{"formula": "SnPtNb14", "sg": "Cmmm, orthorhombic", "xc": "r2SCAN meta-GGA", "bulk resistivity times mean free path along the axis where the product is largest [×10⁻¹⁶ Ω m²]": 16.2}
{"formula": "Mg5La4Ge6", "sg": "Cmc2_1, orthorhombic", "xc": "r2SCAN meta-GGA", "number of electrons in occupied 4p states per Ge atom": 3.6, "normalized first moment of the occupied Ge 4p projected density of states about E_F [eV]": -1.95}
{"formula": "C4H7N3O", "sg": "P2_1/c, monoclinic", "xc": "r2SCAN+rVV10", "electron m* at 11° relative to the a axis [m_e]": 1.7, "electron effective mass along b [m_e]": 2.1, "electron effective mass at 11° from the normal to the ab plane [m_e]": 7.8}
{"formula": "Mg2Bi3Sb3O14", "sg": "R-3m, rhombohedral", "xc": "r2SCAN meta-GGA", "energy offset between the first and second valence bands [eV]": 0.10}
{"formula": "GaIr2", "sg": "C2/m, monoclinic", "xc": "r2SCAN meta-GGA", "mean Bader charge on iridium atoms [e]": -0.40, "mean Bader charge on gallium atoms [e]": 0.80}
{"formula": "La2Ir4GeP3", "sg": "P-4m2", "xc": "r2SCAN meta-GGA", "bulk resistivity times mean free path along the axis where the product is largest [×10⁻¹⁶ Ω m²]": 37.7}
{"formula": "SnMg3Rb4Cl12", "sg": "Im-3m, cubic", "xc": "r2SCAN+rVV10", "effective mass of electrons [m_e]": 1.70}
{"formula": "Tutton salt Rb2Zn(SO4)2·6H2O", "xc": "r2SCAN meta-GGA", "shortest H–O distance [Å]": 0.98, "shortest S–O distance [Å]": 1.48, "shortest Zn–O distance [Å]": 2.04, "shortest Rb–O distance [Å]": 2.87}
{"formula": "FeRhIr", "sg": "P3m1", "xc": "r2SCAN meta-GGA", "shortest Fe–Rh distance [Å]": 2.59, "shortest Fe–Ir distance [Å]": 2.60}
{"formula": "BiAl2Au8", "sg": "C2/m, monoclinic", "xc": "r2SCAN meta-GGA", "bulk resistivity times mean free path along the axis where the product is largest [×10⁻¹⁶ Ω m²]": 17.2}
{"formula": "ZnPd2Si", "sg": "Cmcm, orthorhombic", "xc": "r2SCAN meta-GGA", "electronic density of states at the Fermi level N(E_F) [per eV per atom]": 0.23}
{"formula": "C24H30CdN4O10S2", "sg": "C2, monoclinic", "xc": "r2SCAN+rVV10", "effective hole mass parallel to b [m_e]": 11, "effective mass of holes at 4° to the ab-plane normal [m_e]": 19, "hole mass 4° off the a-axis [m_e]": 44}